amorphous Ga-Zn-O with Ga:Zn = 2:1, O atom (neighbours Ga at 1.83 Å (which has 4 O), Ga at 1.86 Å (4 O), Zn at 1.89 Å (4 O)), undefected host, quenched structure no. 5 / r2SCAN ΔSCF (remark: not checked against measurements; a learned potential made the glass) / O 1s core-level shift (CLS) from the mean O binding energy in the pristine film: 0.14 eV
P occupying a lattice site of Si with additional H near the interface between a film of HfSiO₄ and its Si(001) substrate, 3.2 Å deep in Si, interface 1, top HfSiO₄/Si(001) interface / HISS (remark: one site in one model; its depth differs with its charge; the same calculation in HSE06 missed its lab check) / +2/0 CTL with respect to the VBM of Si: 0.90 eV
O vacancy with added N near the SiO₂/Si(001) interface (model 3), in the amorphous SiO₂, 0.4 Å away from interface 1 / HISS (remark: one site in one model; the defect moves or rebonds away from this site; its rebonding leaves an atom further out short of a bond; the same calculation in HSE06 missed its lab check) / +1/0 CTL with respect to the VBM of Si: 0.99 eV
rhombohedral perovskite lanthanum aluminate, magnesium incorporated on the aluminum sublattice next to fluorine incorporated on the oxygen sublattice (Mg_Al–F_O), ground-state structure at each charge state q / DD-r2SCAN (remark: rough, as the host's stress is far from linear; not checked against measurements) / defect relaxation volume for q = 0: 6.5 Å^3 / slope of the defect formation energy versus biaxial strain in the (001) plane (tensile positive) for charge state 0: -144 meV/% / strain derivative of the defect formation energy for uniaxial stress along [100] (tensile strain positive), charge state 0, minimum over defect orientations: -40 meV/% / strain sensitivity of the defect formation energy under [100] uniaxial tensile stress, signed maximum over orientations (q = 0): -29 meV/%
Co(acac)3 adsorbed on Co/Si-terminated CoSi(100) precovered with 1.3 acac per nm², 1.56 nm² cell, acac: acetylacetonate / rev-vdW-DF2 (remark: this method missed its lab check on clean surfaces; it binds differently on the clean surface) / change in adsorbate binding energy from the clean surface (positive = weakened, negative = strengthened): 1.24 eV
the transition state for diffusion of H into the Mo(111) surface, 1.9 H atoms/nm², between its most stable site on the surface and that up to 2.15 Å deep / rev-vdW-DF2 (remark: run without spin, though it may be magnetic) / H vibrational frequency (lower of two transverse modes, frozen lattice): 1338 cm-1 / H vibrational frequency (higher of two transverse modes, frozen lattice): 1924 cm-1
fluorinated α-Al₂O₃ (0001) surface with an F coverage of 15.3 nm⁻², ligand transfer F* + SiFCl3 → Cl* + SiF2Cl2, which hands Cl to a top Al atom (originally bonded to 3 O and 3 F), 1.37 nm^2 surface supercell / rev-vdW-DF2//r2SCAN+rVV10 (remark: not checked against measurements; a surface atom is also pulled from its site) / energy change from the separated reactants to the products as adsorbed, desorption not included: 1.76 eV
Al-substituted ZnSe (F-43m, 1.56% Al occupancy on the Zn site, 3.4×10²⁰ cm⁻³), neutral dopants on a regular lattice, r2SCAN cell of the dopant-free crystal, SOC off / LAK on r2SCAN geometries (remark: the same calculation in HSE06 missed its lab check) / EF − EV: 3.106 eV / upward shift of the absorption onset energy: 0.858 eV / electron conductivity effective mass: 0.314 mₑ / unscreened free-carrier plasma energy: 1.23 eV
the aqueous cleavage of the Si-O bond of SiF3-OSiH3 (a cluster model of SiO2) by HF, 1 further explicit water, etchant at 1 mol/L, associative path / ωB97M-V/SMD//B3LYP-D4 (remark: this method missed its lab check) / gas-phase electronic contribution to the activation free energy at 25 °C: 138.9 kJ/mol / continuum solvation contribution to the Gibbs energy of activation at 25 °C: -132.3 kJ/mol / vibrational zero-point term in the activation Gibbs energy at T = 25 °C: 9.5 kJ/mol / thermal correction to ΔH‡ at 25 °C (ZPE not included): 0.1 kJ/mol / −TΔ‡S (25 °C): 42.2 kJ/mol
w-aluminum nitride, nitrogen vacancy next to calcium incorporated on the aluminum sublattice (V_N–Ca_Al), charge +1, spin 1/2, about Cs symmetry, nucleus: Al with 3 N at 1.82 to 1.85 Å, with the most spin, mean of 2 alike / r2SCAN on HSE06 geometries / quadrupole coupling constant CQ(²⁷Al): 20.4 MHz / local spin population from Voronoi analysis: 0.241 electrons
α-cristobalite SiO2(101) with 4.9 single silanols per nm², band of the O-H stretch of weakly hydrogen-bonded OH bonded to Si (2 modes per cell) at the reacting site before the step O-HfCl3* + HCOOH → O-HfCl2(O2CH)* + HCl (earlier: HfCl4 binds at O-H and loses Cl as HCl), 1.6 nm² cell / r2SCAN+rVV10 (remark: such values missed their lab check in r2SCAN+rVV10; rough for a hydrogen-bonded group) / anharmonic frequency (Morse estimate): 3589 cm-1
hafnon (hafnium silicate), titanium incorporated on the hafnium sublattice (Ti_Hf), charge -2, spin 1, about Cs symmetry, nucleus: Si with 4 O at 1.60 to 1.64 Å, 3.66 Å from the atom with the most spin, mean of 2 alike / DD-PBE0 on HSE06 geometries (remark: the isotropic part lacks core polarization) / ²⁹Si a_iso: -1.86 MHz / axial spin-dipolar term b of the ²⁹Si A-tensor (A∥ = a_iso + 2b): 0.27 MHz
amorphous indium gallium zinc oxide with an atomic ratio of In:Ga:Zn = 3:1:1, O atom (bonded to 4 In; 3.87 Å from the defect) at an O vacancy (charge +2; the missing O was bonded to 1 In and 2 Ga; nearest metals Ga at 2.1 Å, Ga at 2.2 Å, In at 2.8 Å, In at 3.4 Å and In at 3.5 Å) / r2SCAN meta-GGA (remark: such values missed their lab check; a learned potential made the glass) / C_Q (e²qQ/h) of ¹⁷O: 1.93 MHz / electric field gradient asymmetry parameter: 0.71
gaseous Rh(acac)Cl2, acac: acetylacetonate / r2SCAN-D4//ωB97X-D3(BJ) / S–T gap (E_singlet − E_triplet): 23.7 kJ/mol
wurtzite gallium nitride, iron at an interstitial site (Feᵢ), 1 × 10^20 defects per cm^3, each with charge +2 and 4 unpaired electrons, no scattering by free carriers, mean over crystal directions / PBEsol (partly with r2SCAN force constants) + T-matrix and Boltzmann transport (remark: the same calculation in r2SCAN missed its lab check on dopants that give free carriers; the defect's scattering is probably a little low; leaves out scattering by the defect's spin or reorientation) / lattice thermal conductivity κL at room temperature for a boundary mean free path of 20 nm: 13.5 W m-1 K-1 / lattice thermal conductivity κL at room temperature for a boundary mean free path of 100 nm: 25.9 W m-1 K-1 / lattice thermal conductivity κL at room temperature for a boundary mean free path of 1000 nm: 46.4 W m-1 K-1
fluorinated bixbyite Y2O3(111), with 3.1 bridging F per nm², O atom (in C2H3O2; bonded to C, and to 2 Y of the surface) of reacted acetic acid (split into C2H3O2 (on Y) and H (on O)), coverage 0.52 per nm² / r2SCAN ΔSCF on r2SCAN+rVV10 geometries (remark: not checked against measurements; other products may be lower) / O 1s XPS chemical shift referenced to the O atom bonded to C in the free AcOH molecule: -1.54 eV / initial-state contribution to the O 1s core-level shift relative to O bonded to C in gas-phase AcOH: 0.21 eV / O 1s core-level shift minus its initial-state part, relative to O bonded to C in gas-phase AcOH: -1.75 eV
adsorbate-free cubic-phase TaN(100) with structural distortion, Cl atom (bonded to Mo) of intact adsorbed MoCl5, surface coverage 0.65 nm⁻² / PBEsol ΔSCF on r2SCAN+rVV10 geometries (remark: not checked against measurements; the thin slab distorts; the surface is metastable, as it has a lower form; may be in another magnetic state; the slab is probably too thin, so it may be 0.4 eV off) / ΔBE(Cl 2p3/2) vs. Cl bonded to H in HCl(g) (adsorbate-free surface work function Φ added): -6.41 eV
adsorbate-free Co(0001), adsorbed product of the step SiHMe3 → SiMe3* + H*, surface coverage 1.19 nm⁻² / r2SCAN on r2SCAN+rVV10 geometries (remark: the product may have lower forms) / WF after adsorption: 4.35 eV
single Au adatom at a type-A step edge (square microfacet) of Ti(0001) / GGA-PBEsol / nearest-neighbor Ti distance at the step foot: 2.65 angstrom / Hirshfeld spin moment, absolute value, at the step's foot: 0.02 Bohr magnetons
amorphous Ga-Zn oxide (Ga:Zn = 1:1), Zn atom (neighbours O at 1.90, 1.92 and 1.93 Å; nearest metal Ga at 3.20 Å; 2.56 Å from the defect) at an O vacancy holding one H (charge 0; as H on metal; the missing O was bonded to 2 Ga and 2 Zn; nearest metals Zn at 1.8 Å, Ga at 2.1 Å, Zn at 2.6 Å, Ga at 2.8 Å and Zn at 3.1 Å) / HSE06 on r2SCAN geometries (remark: a learned potential made the glass; it may ionize in a larger cell; this form is never the stable one in HSE06) / s-channel spin population in the atom's projector augmented-wave sphere: 0.019 electrons / p component of the local spin magnetization in the PAW sphere: 0.007 electrons / on-site d spin population (PAW sphere): 0.000 electrons
wurtzite ZnS with Cd on 41.7% of the cation sites, stress-free, one quasi-random Zn28Cd20S48 cell, single domain / r2SCAN+rVV10 (remark: not checked against measurements) / stiffness coefficient C11: 106 GPa / stiffness coefficient C12: 58 GPa / stiffness coefficient C13: 49 GPa / stiffness coefficient C33: 124 GPa / stiffness coefficient C44: 21 GPa
gas-phase dissociative ionization e⁻ + Fe(chd)(CO)3 → Fe(CO)3 + chd⁺ + 2 e⁻, chd: 1,3-cyclohexadiene / PBE0-D3(BJ)//ωB97X-D3(BJ) (remark: not checked against measurements; the double hybrid and the other functionals disagree) / 0 K thermochemical threshold energy: 10.13 eV
amorphous indium gallium zinc oxide with an atomic ratio of In:Ga:Zn = 3:2:1, Ga atom (bonded to 4 O; 2.33 Å from the defect) at interstitial H (charge -1; as a hydroxyl; nearest metals Ga at 2.3 Å, Ga at 2.6 Å, Zn at 2.6 Å, Ga at 2.7 Å and In at 2.9 Å) / LAK on r2SCAN geometries (remark: such values missed their lab check; a learned potential made the glass; it may ionize in a larger cell; metals trap two of the electrons, and in HSE06 such forms are almost never as stable as charge +1) / C_Q(⁷¹Ga): 25.3 MHz
Si-terminated PtSi(011) with subsurface interstitial H, lattice parameters b < a < c, adsorbed H at 10.1 atoms/nm² (8 per cell), the weakest-bound one placed in its lowest-energy site up to 2.37 Å deep, others left on the surface / rev-vdW-DF2 / H vibrational frequency (lowest of three modes, frozen lattice): 518 cm-1 / frequency ν of the second stiffest of the three localized H modes with the host held fixed: 577 cm-1 / H vibrational frequency (highest of three modes, frozen lattice): 1313 cm-1